MACE-MPA-0 (machine-learned potential) run on Sc2Ta2GaAs (space group F222, no. 22), (110) facet, film thickness 4.5 Å finished: E_surf = 1.28 J/m²
PET-OMat-S (machine-learned potential) run on gamma-MoC (space group P-6m2), (11-20) surface, 4.3 Å film finished: E_surf = 3.45 J/m²
GGA-PBE run on alpha-lithium aluminate (space group R-3m, no. 166), (11-20) facet, film thickness 8.4 Å (remark: doubtful: it includes the strain energy of another functional's geometry) finished: E_surf = 2.07 J/m²
GGA-PBEsol run on L12 Fe3Ga, (111) facet, film thickness 8.3 Å finished: E_surf = 2.18 J/m²